Calculated properties

crystal  case  functional  remark  ZPE-uncorrected reaction energy (electronic energies only) [eV]  free energy change of the reaction at 200 °C, 1 bar of each gas [eV]  free energy change of the reaction at 300 °C, 1 bar of each gas [eV]  free energy change of the reaction at 400 °C, 1 bar of each gas [eV]
reaction Ir(acac)3(g) + 57/4 O2(g) → Ir(s) + 9 CO2(g) + 6 CO(g) + 21/2 H2O(g)  acac: acetylacetonate  optB88-vdW//rev-vdW-DF2  this method missed its lab check, putting depositions too far uphill  -52.01  -59.57  -61.09  -62.60
the reaction MoCl5(g) + 5/2 H2(g) → Mo(s) + 5 HCl(g)  -  RPBE//rev-vdW-DF2  this method missed its lab check, putting depositions too far uphill  0.49  -0.52  -0.73  -0.94